Simulation summary

C6H4AgN5 (space group P-1, triclinic) by r2SCAN+rVV10 shifted to the HSE06 gap -> onset of direct absorption at 1 per μm 4.07 eV, calculated onset above band gap 0.07 eV, onset of direct absorption at 10 per μm 4.34 eV, direct absorption at 589 nm 0.00 per μm, efficiency of an ideal solar cell 0.5 μm thick by direct absorption 0.0 %
Cr2O2BrF (space group Pmm2) by r2SCAN+U+rVV10 -> nearest neighbours (Cr–F) 1.97 Å, nearest neighbours (Cr–O) 1.98 Å, nearest neighbours (Cr–Br) 2.44 Å
K3Ce3MnS8 (space group R-3m, rhombohedral) by r2SCAN+rVV10 -> mean Bader charge (K) 0.82 e, mean Bader charge (Ce) 1.96 e, mean Bader charge (Mn) 1.30 e, mean Bader charge (S) -1.20 e
CaCu2Al2 (space group I4/mmm) by DFT-r2SCAN (remark: metallic, and in good metals electrons carry most of the heat) -> bulk over shear modulus 2.10, longitudinal sound speed 5.55 km/s, transverse sound speed 2.99 km/s, mean sound speed 3.34 km/s, Debye temperature 382 K, minimum lattice thermal conductivity 0.95 W/(m K)
LiBaLuO3 (space group Cmcm, orthorhombic) by DFT-r2SCAN -> quadrupole coupling size (Ba) 58.6 MHz, highest NQR line (Ba) 29.7 MHz, field gradient Vzz (Lu) 14.5 ×10²¹ V/m², field gradient's asymmetry (Lu) 0.17, quadrupole coupling size (Lu) 1224 MHz, highest NQR line (Lu) 261 MHz
Sc4CoIr2 (space group R-3m) by DFT-r2SCAN -> magnetic moment 0.00 μB per atom
Ti2MnFePt2Ga2 (space group P-4m2, tetragonal) by DFT-r2SCAN -> magnetisation 0.19 T, spin polarisation at Fermi level -23 %
Cu2Mg3(PO4)3 (space group C2/c, monoclinic) by r2SCAN+U -> magnetic moment 0.00 μB per atom
BaPtCuBi2 (space group P21/m, monoclinic) by r2SCAN+rVV10 (remark: metallic, and in good metals electrons carry most of the heat) -> bulk over shear modulus 2.95, longitudinal sound speed 3.10 km/s, transverse sound speed 1.50 km/s, mean sound speed 1.68 km/s, Debye temperature 170 K, minimum lattice thermal conductivity 0.39 W/(m K)
Sr2BiZnO5 (space group Cmc21, orthorhombic) by DFT-r2SCAN (remark: metallic, and in good metals electrons carry most of the heat) -> bulk over shear modulus 2.11, longitudinal sound speed 4.92 km/s, transverse sound speed 2.65 km/s, mean sound speed 2.96 km/s, Debye temperature 362 K, minimum lattice thermal conductivity 0.96 W/(m K)
rhodium monotelluride (space group P21/c, monoclinic) by DFT-r2SCAN -> states at the Fermi level 0.47 per eV per atom
In10SnS14 (space group Pm) by DFT-r2SCAN -> calculated least direct gap slope with log volume 1.94 eV, hydrostatic bulk modulus 39.2 GPa